Simulation summary

Cu2Au3 intermetallic (Immm) was studied in r2SCAN, where its formation energy equals -0.04 eV atom⁻¹.
cryolite-type Na3TiF6 was studied in r2SCAN+U, where its formation energy equals -3.31 eV atom⁻¹.
Ti5Ta5P6 (titanium tantalum phosphide) (Amm2) was studied in r2SCAN, where its formation energy equals -0.98 eV atom⁻¹.
Y2GaSn intermetallic (Amm2) was studied in r2SCAN, where its formation energy equals -0.83 eV atom⁻¹.
Within r2SCAN+U, Mn3(PO4)2 (P21/c) is found to have a formation energy of -2.43 eV atom⁻¹. Experimentally, Mn3(PO4)2 (phase not stated) has a formation enthalpy of -2.4848 eV/atom (298 K).
Within r2SCAN, BiTi4S8 (F-43m) is found to have a formation energy of -1.29 eV atom⁻¹.
Sc5Bi4Te (I4/m) was studied in r2SCAN+rVV10, where its formation energy equals -0.96 eV atom⁻¹.
WFeIr2 intermetallic (I4/mmm) was studied in r2SCAN, where its formation energy equals -0.25 eV atom⁻¹.
Within r2SCAN, Ni2Pd2Zn3 (R-3m) is found to have a formation energy of -0.31 eV atom⁻¹.
Within r2SCAN+U+rVV10, CsNiMnCl6 (cesium nickel manganese chloride) (C2) is found to have a formation energy of -1.41 eV atom⁻¹.
CrFe intermetallic (P4/nmm) was studied in r2SCAN, where its formation energy equals 0.21 eV atom⁻¹.
Within r2SCAN+rVV10, C36H26Cl2N2O8 (P-1) is found to have a formation energy of -0.23 eV atom⁻¹.